Computed values

## Pt3Ni/a-Al2O3
r²SCAN results
remark: a learned potential made the glass
vacuum work function of the electrode cleaved from the insulator: 5.27 eV
unrelaxed W_sep: 1.39 J/m²

## CaIr on amorphous ZrO2
r²SCAN results
remark: a learned potential made the glass
vacuum work function of the electrode cleaved from the insulator: 2.76 eV
unrelaxed W_sep: 3.01 J/m²

## Ba3Ag/a-ZrO2
r²SCAN results
remark: a learned potential made the glass
vacuum work function of the electrode cleaved from the insulator: 2.33 eV

## RuTa on amorphous ZrO2
r²SCAN results
remark: a learned potential made the glass
vacuum work function of the electrode cleaved from the insulator: 4.14 eV
unrelaxed W_sep: 3.33 J/m²

## Nb3Ta/a-ZrO2
r²SCAN results
remark: a learned potential made the glass
vacuum work function of the electrode cleaved from the insulator: 3.91 eV
unrelaxed W_sep: 3.39 J/m²

## BeSi3/a-ZrO2
r²SCAN results
remark: a learned potential made the glass
vacuum work function of the electrode cleaved from the insulator: 4.27 eV
unrelaxed W_sep: 3.06 J/m²

## Os3Ni/a-Al2O3
r²SCAN results
remark: a learned potential made the glass
vacuum work function of the electrode cleaved from the insulator: 4.71 eV
unrelaxed W_sep: 1.61 J/m²

## BiCo/a-ZrO2
r²SCAN results
remark: a learned potential made the glass
vacuum work function of the electrode cleaved from the insulator: 3.98 eV
unrelaxed W_sep: 0.169 J/m²

## Ga3W/a-HfSiO4
r²SCAN results
remark: a learned potential made the glass
vacuum work function of the electrode cleaved from the insulator: 4.26 eV
unrelaxed W_sep: 0.355 J/m²

## GaRu/a-HfO2
r²SCAN results
remark: a learned potential made the glass
vacuum work function of the electrode cleaved from the insulator: 4.32 eV
unrelaxed W_sep: 1.19 J/m²

## Hf3V/a-HfO2
r²SCAN results
remark: a learned potential made the glass
vacuum work function of the electrode cleaved from the insulator: 3.57 eV
unrelaxed W_sep: 4.09 J/m²

## AlNi/a-HfO2
r²SCAN results
remark: a learned potential made the glass
vacuum work function of the electrode cleaved from the insulator: 4.25 eV
unrelaxed W_sep: 2.15 J/m²

## HfV/a-HfO2
r²SCAN results
remark: a learned potential made the glass
vacuum work function of the electrode cleaved from the insulator: 3.63 eV
unrelaxed W_sep: 3.83 J/m²

## Ir3Cd/a-HfO2
r²SCAN results
remark: a learned potential made the glass
vacuum work function of the electrode cleaved from the insulator: 4.17 eV
unrelaxed W_sep: 1.39 J/m²

## PdSn/a-Al2O3
r²SCAN results
remark: a learned potential made the glass
vacuum work function of the electrode cleaved from the insulator: 4.36 eV
unrelaxed W_sep: 0.347 J/m²

## Mn3Co on amorphous HfO2
r²SCAN results
remark: a learned potential made the glass
vacuum work function of the electrode cleaved from the insulator: 4.33 eV
unrelaxed W_sep: 2.77 J/m²

## LaW/a-HfO2
r²SCAN results
remark: a learned potential made the glass
vacuum work function of the electrode cleaved from the insulator: 2.69 eV
unrelaxed W_sep: 2.78 J/m²

## Cu3Fe on amorphous ZrO2
r²SCAN results
remark: a learned potential made the glass
vacuum work function of the electrode cleaved from the insulator: 4.26 eV
unrelaxed W_sep: 1.25 J/m²

## Fe3Os/a-Al2O3
r²SCAN results
remark: a learned potential made the glass
vacuum work function of the electrode cleaved from the insulator: 4.17 eV
unrelaxed W_sep: 1.90 J/m²

## Ca3W on amorphous HfSiO4
r²SCAN results
remark: a learned potential made the glass
vacuum work function of the electrode cleaved from the insulator: 2.71 eV

## BeNi/a-Al2O3
r²SCAN results
remark: a learned potential made the glass
vacuum work function of the electrode cleaved from the insulator: 4.28 eV
unrelaxed W_sep: 2.21 J/m²

## RuSn/a-ZrO2
r²SCAN results
remark: a learned potential made the glass
vacuum work function of the electrode cleaved from the insulator: 4.38 eV
unrelaxed W_sep: 0.403 J/m²

## GaZr/a-Al2O3
r²SCAN results
remark: a learned potential made the glass
vacuum work function of the electrode cleaved from the insulator: 3.73 eV
unrelaxed W_sep: 1.70 J/m²

## IrPt/a-ZrO2
r²SCAN results
remark: a learned potential made the glass
vacuum work function of the electrode cleaved from the insulator: 5.28 eV
unrelaxed W_sep: 1.66 J/m²

## Cr3Mo/a-Al2O3
r²SCAN results
remark: a learned potential made the glass
vacuum work function of the electrode cleaved from the insulator: 3.97 eV
unrelaxed W_sep: 2.65 J/m²

## BiGa/a-Al2O3
r²SCAN results
remark: a learned potential made the glass
vacuum work function of the electrode cleaved from the insulator: 4.14 eV
unrelaxed W_sep: 0.453 J/m²

## IrZr/a-HfSiO4
r²SCAN results
remark: a learned potential made the glass
vacuum work function of the electrode cleaved from the insulator: 3.12 eV
unrelaxed W_sep: 2.38 J/m²

## TaTc/a-Al2O3
r²SCAN results
remark: a learned potential made the glass
vacuum work function of the electrode cleaved from the insulator: 4.13 eV
unrelaxed W_sep: 2.68 J/m²

## CoMo/a-ZrO2
r²SCAN results
remark: a learned potential made the glass
vacuum work function of the electrode cleaved from the insulator: 4.20 eV
unrelaxed W_sep: 2.62 J/m²

## PtTl/a-Al2O3
r²SCAN results
remark: a learned potential made the glass
vacuum work function of the electrode cleaved from the insulator: 3.81 eV
unrelaxed W_sep: 0.307 J/m²

## Sb3Al/a-ZrO2
r²SCAN results
remark: a learned potential made the glass
vacuum work function of the electrode cleaved from the insulator: 4.36 eV
unrelaxed W_sep: 1.45 J/m²

## BaSi/a-HfSiO4
r²SCAN results
remark: a learned potential made the glass
vacuum work function of the electrode cleaved from the insulator: 2.24 eV
unrelaxed W_sep: 2.14 J/m²